DFT results

- SiO$_{2}$(101) (α-cristobalite, 4.9 single silanols/nm²), band of the rock of CH3 bonded to Si (the highest in wavenumber of 4 such; one mode per cell) at the reacting site after the step O-H* + SiMe3Cl → O-SiMe2Cl* + CH4, 1.6 nm² surface cell: rev-vdW-DF2 (remark: not checked against measurements; the product may have lower forms) out-of-plane IR intensity per cell 1.0 km/mol
- Ge(100)-(2×1) surface made up of H–Ge–Ge–OH dimers with all OH groups on one side of the row, band of the torsion of CH3 bonded to N (mixed with the skeletal bend at Hf bonded to three N and O; 2 modes per cell) at the reacting site after the step O-H* + Hf(NMe2)4 → O-Hf(NMe2)3* + HNMe2, 1.3 nm² surface cell: rev-vdW-DF2 (remark: not checked against measurements; the product may have lower forms) out-of-plane IR intensity per cell 0.1 km/mol
- (001) face of silicon (2×1 structure, rest of the surface covered with H), band of the umbrella of SiH3 bonded to Si (one mode per cell) at the reacting site after the step Si2H6(g) → Si2H5* + H* (at the two atoms of one dimer (bare Si and bare Si)), 2.4 nm² surface cell: r2SCAN+rVV10 (remark: not checked against measurements; the product may have lower forms) out-of-plane IR intensity per cell 7.0 km/mol
- amorphous Si$_{3}$N$_{4}$ with 4.3 NH$_{2}$/nm² and 4.3 NH/nm², band of the Si-N stretch of NH bonded to Hf and Si (one mode per cell) at the reacting site after the step N-H* + Hf(NMe2)4 → N-Hf(NMe2)3* + HNMe2, 1.2 nm² surface cell: r2SCAN+rVV10 (remark: not checked against measurements; one small patch, and a learned potential made the glass; the product may have lower forms) out-of-plane IR intensity per cell 58 km/mol
- OH-terminated α-Al$_{2}$O$_{3}$(0001) with 15.3 bridging OH nm⁻², band of the Mo-O stretch of O bonded to Al and Mo (one mode per cell) at the reacting site before the step O-MoCl4* + H2O → O-MoCl3(OH)* + HCl (earlier: MoCl5 binds at O-H and loses Cl as HCl), 1.4 nm² surface cell: DFT-PBEsol (remark: not checked against measurements) out-of-plane IR intensity per cell 110 km/mol
- zincblende ZnS(110) surface with one H$_{2}$S adsorbed per surface Zn atom and 1/3 of the molecules dissociated to SH + H, band of the bend of SH bonded to three Zn (the lower in wavenumber of 2 such; one mode per cell) at the reacting site before the step S-H* + HfCl4 → S-HfCl3* + HCl, 1.2 nm² surface cell: DFT-PBEsol (remark: not checked against measurements) out-of-plane IR intensity per cell 5.7 km/mol
- amorphous InGaZnO$_{4}$ surface model (OH coverage = 6.9 nm⁻²), band of the symmetric C-H stretch of CH3 bonded to Si (the higher in wavenumber of 2 such; one mode per cell) at the reacting site after the step O-H* + O-SiMe2(NMe2)* → (O)2SiMe2* + HNMe2 (earlier: SiMe2(NMe2)2 binds at O-H and loses NMe2 as HNMe2), 1.2 nm² surface cell: r2SCAN+rVV10 (remark: not checked against measurements; one small patch, and a learned potential made the glass; the product may have lower forms) out-of-plane IR intensity per cell 4.3 km/mol
- pristine Ru(0001), band of the W-C stretch of C bonded to O and W (mixed with the skeletal bend at C bonded to O and Ru; 2 modes per cell) at the reacting site after the step W(CO)5* → W(CO)4* + CO* (earlier: W(CO)6 dissociates at its bond to CO), 1.0 nm² surface cell: rev-vdW-DF2 (remark: not checked against measurements; the product may have lower forms) out-of-plane IR intensity per cell 6.0 km/mol
- TiN(111) with a full layer of NH in place of the next N layer, band of the skeletal bend at Mo bonded to Cl, N and two O (one mode per cell) at the reacting site after the step N-H* + MoO2Cl2 → N-MoO2Cl* + HCl, 0.9 nm² surface cell: r2SCAN+rVV10 (remark: not checked against measurements; an idealized termination; the product may have lower forms) out-of-plane IR intensity per cell 1.3 km/mol
- hydroxylated ($\bar{1}$11) surface of monoclinic HfO$_{2}$ with 2.3 terminal OH/nm² and 2.3 bridging OH/nm², band of the skeletal bend at C bonded to Mo and O (mixed with the skeletal bend at Mo bonded to five C and O; the 3rd highest in wavenumber of 4 such; one mode per cell) at the reacting site after the step Mo(CO)6 → Mo(CO)5* + CO, 1.3 nm² surface cell: DFT-PBEsol (remark: not checked against measurements; the product may have lower forms) out-of-plane IR intensity per cell 0.7 km/mol
- bare Mo(110), band of the rock of CH2 bonded to C and three Mo (one mode per cell) at the reacting site before the step Et* → CH2=CH2* + H* (earlier: Et is adsorbed alone), 1.1 nm² cell: DFT-PBEsol (remark: not checked against measurements) out-of-plane IR intensity per cell 0.0 km/mol
- bare Ir(111), band of the twist of CH2 bonded to two C (mixed with the wag of CH2 bonded to C and Ir; the higher in wavenumber of 2 such; one mode per cell) at the reacting site after the step Ru(EtCp)2 → C14H17Ru* + H* (Ru(EtCp)2 dissociates at a C-H bond of an ethyl's CH3), 1.0 nm² cell: r2SCAN+rVV10 (remark: not checked against measurements; the product may have lower forms) out-of-plane IR intensity per cell 0.9 km/mol
- Si$_{0.25}$Ge$_{0.75}$(001)-2×1 (clean), band of the symmetric B-H stretch of BH2 bonded to Si (one mode per cell) at the reacting site after the step BH3(g) → BH2* + H* (at the two atoms of one dimer (bare Si and bare Si)), 2.5 nm² surface cell: rev-vdW-DF2 (remark: not checked against measurements; the product may have lower forms) out-of-plane IR intensity per cell 25 km/mol
- pristine Ta(110), band of the bend of CH bonded to two C and Ru (the 2nd highest in wavenumber of 6 such; one mode per cell) at the reacting site after the step RuCp2 → Ru(C5H5)* + C5H5*, 1.2 nm² surface cell: DFT-PBEsol (remark: not checked against measurements; the product may have lower forms) out-of-plane IR intensity per cell 0.0 km/mol